{"formula": "thorium(100) on cubic carbon(100)", "xc": "r2SCAN+rVV10", "remark": "this method failed a lab check: work of separation", "work of separation [J/m²]": 4.66}